DFT results

PBEsol gives Ru2Ir2CuAl3 (R-3m) a lattice constant a of 4.201 Å, a lattice constant c of 20.54 Å, a density of 11.60 g/cm³, a mean distance to the nearest neighbour of 2.547 Å and a shortest distance between two atoms of 2.525 Å.
r2SCAN predicts that InGa4P4Sb (Imm2) has a lattice constant a of 3.985 Å, a lattice constant b of 20.22 Å and a lattice constant c of 5.647 Å.
r2SCAN predicts that Zn(Al) (next to 6 Ni) in Pt2Ni2Cu2Al9 (P-3m1) (site fraction 1/27) has a lattice constant a of 4.136 Å, a lattice constant c of 14.99 Å, a mean distance from the doped site to its 6 nearest neighbours of 2.519 Å and a change in volume per atom of 0.049 %.
r2SCAN gives Ba2Pt3Ga (Pmm2) a lattice constant a of 4.316 Å, a lattice constant b of 4.609 Å and a lattice constant c of 7.896 Å.
r2SCAN gives Sc(Ca) in CaIrFeGe2 (I-4m2) (site fraction 1/5) a lattice constant a of 4.030 Å, a lattice constant c of 10.65 Å, a mean distance from the doped site to its 16 nearest neighbours of 3.213 Å and a change in volume per atom of -1.642 %.
HSE06 gives Cd(Cu) in KCuS (Pnma) (site fraction 1/8) a lattice constant a of 10.73 Å, a lattice constant b of 5.404 Å, a lattice constant c of 6.422 Å, a mean distance from the doped site to its 2 nearest neighbours of 2.648 Å and a change in volume per atom of 2.250 %.
r2SCAN+rVV10 gives Ti(Si) in 1T-SiTe2 (site fraction 1/9) a lattice constant a of 3.799 Å, a lattice constant c of 6.792 Å, a mean distance from the doped site to its 6 nearest neighbours of 2.757 Å and a change in volume per atom of 0.827 %.
r2SCAN+D3(BJ) gives PtPd2Te3Se3 (R3) a lattice constant a of 6.760 Å, a lattice constant c of 15.06 Å, a density of 8.589 g/cm³, a mean distance to the nearest neighbour of 2.602 Å and a mean spacing of the layers of 5.019 Å.
r2SCAN gives Sr6RhSb2 (P-62m) a lattice constant a of 8.778 Å, a lattice constant c of 4.725 Å, a density of 4.593 g/cm³, a mean distance to the nearest neighbour of 3.351 Å and a shortest distance between two atoms of 3.179 Å.
r2SCAN+D3(BJ) gives Bi(Ta) in Zr3TaS8 (R-3m) (site fraction 1/4) a lattice constant a of 7.286 Å, a lattice constant c of 17.86 Å, a mean distance from the doped site to its 6 nearest neighbours of 2.753 Å and a change in volume per atom of 2.871 %.
r2SCAN+D3(BJ) predicts that In(Fe) (10-fold site) in Fe2Te (P-3m1) (site fraction 1/16) has a lattice constant a of 4.197 Å, a lattice constant c of 7.714 Å, a mean distance from the doped site to its 10 nearest neighbours of 2.843 Å and a change in volume per atom of 3.203 %.
PBEsol predicts that Sn5Se6 (C2/m) has a lattice constant a of 7.102 Å, a lattice constant b of 12.29 Å, a lattice constant c of 7.142 Å, a density of 6.018 g/cm³, a mean distance to the nearest neighbour of 2.854 Å and a β of the conventional cell of 109.1 °.